Simulation summary

At the PET-MAD-S 1.6 (machine-learned potential) level, GeSc2Se2Te2 (I-4m2, No. 119) shows a formation energy of -1.09 eV/atom.
According to PET-OMat-S (machine-learned potential), AlC2GaY6 (P4/mmm, No. 123) has a formation energy of -0.49 eV/atom.
According to r2SCAN, Bi2Ru (Pnnm, No. 58) has a formation energy of 0.09 eV/atom.
According to PET-OMat-S+D3(BJ) (machine-learned potential), BiGaSeTe2 (R3m, No. 160) has a formation energy of -0.24 eV/atom.
According to SCAN, C2SiTi (P63mc, No. 186) (remark: doubtful: it includes the strain energy of another functional's geometry) has a formation energy of -0.22 eV/atom.
According to revPBE, Fe5Pt2Ru (Cmmm, No. 65) (remark: doubtful: it includes the strain energy of another functional's geometry) has a formation energy of -0.04 eV/atom.
According to r2SCAN, Mg6PdSb (Amm2) has a formation energy of -0.20 eV/atom.
At the PET-OMat-S (machine-learned potential) level, Ag2Ni3Ru5 (Cmmm, No. 65) shows a formation energy of 0.45 eV/atom.
At the RPBE+D3 level, AuInSb2 (R3m, No. 160) shows a formation energy of 0.14 eV/atom.
According to PBE, Pb2TiSnO6 (P4/mmm) has a formation energy of -1.79 eV/atom.
At the LDA level, CdS2Si (P-6m2, No. 187) shows a formation energy of -0.27 eV/atom.
At the SCAN level, Al2LaO6Pb (R32, No. 155) (remark: doubtful: it includes the strain energy of another functional's geometry) shows a formation energy of -2.94 eV/atom.
According to PBEsol, FeNi2Pt (Pmm2, No. 25) has a formation energy of -0.11 eV/atom.
At the PET-MAD-S 1.6 (machine-learned potential) level, AlGaSb3Tl (P3m1, No. 156) shows a formation energy of -0.12 eV/atom.
According to PBE, Si2VZr (Pmn21, No. 31) (remark: doubtful: it includes the strain energy of another functional's geometry) has a formation energy of -0.62 eV/atom.
At the PBEsol level, AsO2 (P42/mnm) shows a formation energy of -0.93 eV/atom. Measurements on As2O4 (phase not stated) find a formation enthalpy of -800.1 kJ/mol, or -1.3821 eV/atom (298 K).
At the PBE level, Mg3O8Zn5 (C2, No. 5) shows a formation energy of -1.88 eV/atom.
According to PBE, C54 niobium disilicide has a formation energy of -0.54 eV/atom. In experiments on NbSi2 (P6222), the formation enthalpy is -138 kJ/mol (298 K).
According to PBEsol, HfNb3Si2C6 (P3m1) (remark: doubtful: it includes the strain energy of another functional's geometry) has a formation energy of 0.02 eV/atom.
According to SCAN, spinel cadmium indium oxide (remark: doubtful: it includes the strain energy of another functional's geometry) has a formation energy of -1.70 eV/atom.
At the WC level, Cu3PS4 (P21) (remark: doubtful: it includes the strain energy of another functional's geometry) shows a formation energy of -0.20 eV/atom.
According to r2SCAN, As2MgS6Ti (R3, No. 146) (remark: doubtful: it includes the strain energy of another functional's geometry) has a formation energy of -0.79 eV/atom.
According to WC, ZnCdGa4O8 (F-43m) (remark: doubtful: it includes the strain energy of another functional's geometry) has a formation energy of -1.77 eV/atom.
At the PBE level, CoGe3Pd2Ti3 (Amm2, No. 38) shows a formation energy of -0.64 eV/atom.
At the PBEsol level, SSeZn2 (P3m1, No. 156) shows a formation energy of -0.73 eV/atom.
At the RPBE level, strontium chromate(VI) (I41/amd, No. 141) shows a formation energy of -2.40 eV/atom. In the lab, SrCrO4 (monoclinic, P21/c) shows a formation enthalpy of -1435 kJ/mol, or -2.479 eV/atom.
According to LDA, MgHg3S2Se2 (Cm) has a formation energy of -0.56 eV/atom.
According to PBE, 51R-carborundum has a formation energy of -0.27 eV/atom. As measured, SiC (phase not stated) has a formation enthalpy of -66.2 kJ/mol, or -0.343 eV/atom (298 K).
At the BLYP level, Ti2W5 (Fmmm) shows a formation energy of -0.05 eV/atom.
At the LDA level, CuO6PbSc2 (P-6m2, No. 187) (remark: doubtful: it includes the strain energy of another functional's geometry) shows a formation energy of -2.29 eV/atom.
At the AM05 level, GeN8Si5 (Pm, No. 6) (remark: doubtful: it includes the strain energy of another functional's geometry) shows a formation energy of -1.06 eV/atom.
At the PBEsol level, Al5As2P3 (R3m, No. 160) shows a formation energy of -0.51 eV/atom.